Simulation summary

GeSnSiN4 in I2_12_12_1 / SevenNet-l3i5 (machine-learned potential) (remark: doubtful: the cell and its end members may not have kept one structure) / energy of mixing from GeSi2N4 and GeSn2N4 in the I-42d structure: 9.517 meV/atom